- Σ25 (430)[001] symmetric tilt grain boundary in bcc Mo: DFT-r2SCAN (remark: this method missed its lab check) grain boundary formation energy 1.665 J/m², ΔV/A 0.16 Å
- amorphous oxide with a metal composition of In:Ga:Zn = 5:1:6, In atom (bonded to 6 O; 2.63 Å from the defect) at interstitial H (charge +1; as a hydroxyl; nearest metals Zn at 2.6 Å, Zn at 2.6 Å, In at 2.6 Å, Zn at 2.8 Å and Zn at 2.8 Å): DFT-r2SCAN (remark: not checked against measurements; a learned potential made the glass; includes a lasting rearrangement of the glass; without the cell's charged background, about 0.2 eV higher per unit of positive charge; with the core hole its sign may differ) In 1s binding energy shift in the initial-state approximation, relative to the In mean in the pristine film 0.01 eV, In 1s BE shift (initial state only, same atom, defective minus pristine) -0.02 eV
- gas-phase conversion of Ga(CH$_{3}$)$_{3}$ to Ga(SiHCl$_{2}$)(CH$_{3}$)$_{2}$ via silylation by SiH$_{2}$Cl$_{2}$ with release of CH$_{4}$: ωB97X-D3(BJ) reacting Ga-C bond length in reactant 1 1.97 Å, Ga–C Mayer bond order in the first reactant (reacting bond) 1.03, Hirshfeld atomic charge on gallium in reactant 1 0.52 e, reacting H-Si bond distance in reactant 2 1.47 Å, H–Si Mayer bond order in the second reactant (reacting bond) 0.94
- gas-phase reaction Se(CF3)Cl → SeCl + CF3: CCSD(T)//PBE0-D3(BJ) BDE at 298 K 246.6 kJ/mol
- SrRu$_{2}$P$_{2}$ (I4/mmm, No. 139), r2SCAN structure: LAK + Boltzmann transport with a constant relaxation time (remark: the same calculation in r2SCAN missed its lab check on Hall coefficients for a constant mean free path) low-field Hall coefficient R$_{0}$ for H ∥ a at T = 295 K 4.46 ×10⁻¹⁰ m³/C, R$_{H}$ (ordinary, B → 0, B ∥ c, T = 295 K, negative if electron-like) -6.11 ×10⁻¹⁰ m³/C, directionally averaged low-field Hall coefficient R$_{0}$ at T = 295 K 0.933 ×10⁻¹⁰ m³/C
- Al (Fm$\bar{3}$m, No. 225), decohesion at a (111) layer of manganese atoms substituting for aluminum, 3.63 Mn per nm² or 1 per 4 primitive cells of the plane, neutral cell, cut between atomic planes 2.30 Å apart: r2SCAN+rVV10 on r2SCAN geometries (remark: not checked against measurements) Griffith work of fracture after relaxation (both fracture surfaces together) 2.30 J/m²
- wz-AlN with a cation-site Sb concentration of 33.3%, stress-free, one quasi-random Al32Sb16N48 cell, single domain: DFT-HSE06 (remark: not checked against measurements) second-order elastic constant C11 246 GPa, second-order elastic constant C12 97 GPa, second-order elastic constant C13 78 GPa, second-order elastic constant C33 265 GPa, second-order elastic constant C44 73 GPa
- hydroxylated wurtzite ZnO(0001) surface with 5.6 OH per nm² in bridge sites, surface Zn atom (bonded to 3 O, and to O of the adsorbate; 1.4 Å below the adsorbate-free surface's top heavy atom) beside the adsorbed product of the step O-InMe2* + H2O → O-InMe(OH)* + CH4 (earlier: InMe3 binds at O-H and loses Me as CH4), coverage 0.92 per nm²: r2SCAN ΔSCF on r2SCAN+rVV10 geometries (remark: its lab check passed, but had no case like this; the slab has an unscreened polarization field; the slab's own field lowers the top's lines by roughly 0.2 eV against the substrate's; the product may have lower forms) Zn 2p3/2 binding energy shift relative to the substrate peak -0.06 eV, Zn 2p3/2 initial-state shift vs. the substrate line -0.22 eV
- polar orthorhombic (Pca21) HfO2 with Al on 6.25% of the cation sites and compensating vacancies on 1.56% of the O sites, (111) film at 0% biaxial strain, one quasi-random Hf30Al2O63 cell: r2SCAN+rVV10 Z*(Al), mean 3.35 e, Z*(Hf), mean 5.15 e, Z*(O), mean -2.56 e
- baddeleyite-type HfO$_{2}$, silicon interstitial defect: DD-RSH-CAM (remark: a further charge may be stable; a lower state may be missing; this method missed its lab check) highest stable charge state 4 e, lowest charge state that is stable 0.00 e
- aqueous cleavage of the In-O bond of In(OH)2(H2O)-OZn(OH)(H2O)2 (a cluster model of an oxide of In, Ga, Zn or Sn, such as IGZO or ITO) by F⁻, 3 further explicit waters, etchant at 1 mol/L, an alternative to the lowest path found, a path on which the metal first binds the new group: ωB97M-V/SMD//B3LYP-D4 (remark: this method missed its lab check; rough, as a constrained structure stands in for a saddle; the metal has fewer neighbors than in many solids, so may react far more easily than its film; the metal may hold too few waters; ωB97M-V's barriers on metals are below measured ones; forms with a further bridge, which can be much lower, were left out) Gibbs free energy barrier at 25 °C (largest rise from the reactants or any preceding minimum) 45.5 kJ/mol
- LiPdH (P4/mmm, No. 123), r2SCAN structure: r2SCAN+SOC + Boltzmann transport with a constant relaxation time (remark: the same calculation in r2SCAN missed its lab check on Hall coefficients for a constant mean free path; a component's sign depends on the scattering that is assumed) low-field Hall coefficient R$_{0}$ for H ∥ a at T = 295 K -1.60 ×10⁻¹⁰ m³/C, R$_{H}$ (ordinary, B → 0, B ∥ c, T = 295 K, negative if electron-like) 3.05 ×10⁻¹⁰ m³/C, directionally averaged low-field Hall coefficient R$_{0}$ at T = 295 K -0.049 ×10⁻¹⁰ m³/C
- a-InGaZnO$_{4}$, Zn atom (bonded to 4 O; 3.58 Å from the defect) at an O vacancy holding one H (charge -1; as H on metal; the missing O was bonded to 1 Ga and 2 Zn; nearest metals Zn at 1.9 Å, Ga at 2.0 Å, Zn at 2.1 Å, Ga at 2.6 Å and Zn at 2.9 Å): LAK on r2SCAN geometries (remark: such values missed their lab check; a learned potential made the glass; metals trap two of the electrons, and in HSE06 such forms are almost never as stable as charge +1; includes a lasting rearrangement of the glass) electric quadrupole interaction constant C_Q(⁶⁷Zn) -19.2 MHz
- bare TiN(100), reaction MoO2Cl2 → MoO2Cl* + Cl* at a full inhibitor layer of trichloro(propyl)silane (bound by Si(nPr)Cl3 → SiC3H7Cl2* + Cl*; 1.7 per nm²), less one molecule per cell,, 1.78 nm² cell: r2SCAN+rVV10 (remark: its electronic state is in doubt) atoms-in-molecules (AIM) charge of the reacting Ti atom at the transition state 1.93 e, atoms-in-molecules (AIM) charge of the reacting Mo atom at the transition state 1.76 e, atoms-in-molecules (AIM) charge of the reacting Cl atom at the transition state -0.67 e
- cyclo[C(CHC)CHCHCHCH] adsorbed on Ru(10-11): rev-vdW-DF2 shortest adsorbate-to-substrate C–Ru bond distance 2.04 Å, longest carbon-carbon bond length in the adsorbate 1.47 Å
- polar Pca2₁ ZrO$_{2}$ containing La on 6.25% of cation sites together with compensating O-site vacancies on 1.56% of O sites, (001) film at +2% biaxial strain, one quasi-random Zr30La2O63 cell: r2SCAN+rVV10 (remark: not checked against measurements) direction-averaged clamped-strain static permittivity 28.7, ε$_{⊥}$ (static, normal to the film plane, fixed strain) 30.8, orientationally averaged ε$_{∞}$ 4.99, static relative permittivity ε$_{r}$ along the long axis a at constant strain 23.5, static dielectric constant along b at fixed strain 31.8, static relative permittivity ε$_{r}$ along the polar c-axis at constant strain 30.8